{"formula": "B6MgTi2", "sg": "P6/mmm", "case": "(0001) surface plane", "xc": "the study of adsorption in BEEF-vdW (on RPBE's structures)", "spread of the adsorption energy of OH over BEEF-vdW's ensemble [eV]": 0.28, "spread of the adsorption energy of Cl over BEEF-vdW's ensemble [eV]": 0.20, "spread of the adsorption energy of Cl less that of OH over BEEF-vdW's ensemble [eV]": 0.11}
{"formula": "AgAu3Pt2", "sg": "Amm2", "case": "(100) surface plane, slab: large", "xc": "the study of adsorption in BEEF-vdW (on RPBE's structures)", "spread of the adsorption energy of OH over BEEF-vdW's ensemble [eV]": 0.18, "spread of the adsorption energy of OOH over BEEF-vdW's ensemble [eV]": 0.33, "spread of the adsorption energy of OH less that of OOH over BEEF-vdW's ensemble [eV]": 0.17}
{"formula": "mitrofanovite Pt3Te4", "sg": "R-3m", "case": "(0001) surface", "xc": "the study of adsorption in BEEF-vdW (on RPBE's structures)", "spread of the adsorption energy of OH over BEEF-vdW's ensemble [eV]": 0.43, "spread of the adsorption energy of OOH over BEEF-vdW's ensemble [eV]": 0.48, "spread of the adsorption energy of OH less that of OOH over BEEF-vdW's ensemble [eV]": 0.19}
{"formula": "Cu4Be", "sg": "P4/mmm", "case": "(001) surface", "xc": "the study of adsorption in BEEF-vdW (on RPBE's structures)", "spread of the adsorption energy of OH over BEEF-vdW's ensemble [eV]": 0.24, "spread of the adsorption energy of Cl over BEEF-vdW's ensemble [eV]": 0.18, "spread of the adsorption energy of Cl less that of OH over BEEF-vdW's ensemble [eV]": 0.14}
{"formula": "Ag3Au5Pt4", "sg": "P-3m1", "case": "(0001) surface plane", "xc": "the study of adsorption in BEEF-vdW (on RPBE's structures)", "spread of the adsorption energy of OH over BEEF-vdW's ensemble [eV]": 0.18}
{"formula": "ZnNi6O8", "sg": "Fm-3m", "case": "(111) surface, slab: large", "xc": "the study of adsorption in BEEF-vdW (on RPBE's structures)", "spread of the adsorption energy of OH over BEEF-vdW's ensemble [eV]": 0.19, "spread of the adsorption energy of OOH over BEEF-vdW's ensemble [eV]": 0.40, "spread of the adsorption energy of OH less that of OOH over BEEF-vdW's ensemble [eV]": 0.21}
{"formula": "Bi2Rh", "sg": "I4/mmm", "case": "(001) surface plane, slab: large", "xc": "the study of adsorption in BEEF-vdW (on RPBE's structures)", "spread of the adsorption energy of OH over BEEF-vdW's ensemble [eV]": 0.28, "spread of the adsorption energy of OOH over BEEF-vdW's ensemble [eV]": 0.40, "spread of the adsorption energy of OH less that of OOH over BEEF-vdW's ensemble [eV]": 0.19}
{"formula": "Ag2Au5CuPt4", "sg": "Amm2", "case": "(100) surface plane, slab: large", "xc": "the study of adsorption in BEEF-vdW (on RPBE's structures)", "spread of the adsorption energy of OH over BEEF-vdW's ensemble [eV]": 0.18, "spread of the adsorption energy of OOH over BEEF-vdW's ensemble [eV]": 0.33, "spread of the adsorption energy of OH less that of OOH over BEEF-vdW's ensemble [eV]": 0.16}